HSE06 hybrid DFT gives a missing Ti atom in rutile (TiO2) (charge -3, spin 1/2, about C1 symmetry, nucleus: Ti with 6 O at 1.75 to 2.14 Å, 1.98 Å from the atom with the most spin) (remark: this charge is never the stable one) a smallest-magnitude principal value of the ⁴⁷Ti hyperfine tensor of 3.94 MHz, a principal value of A(⁴⁷Ti) with the second-largest magnitude of 4.31 MHz, a largest-magnitude principal value of the ⁴⁷Ti hyperfine tensor of 4.79 MHz and a core correction A_1c to the isotropic ⁴⁷Ti HFCC of -1.44 MHz.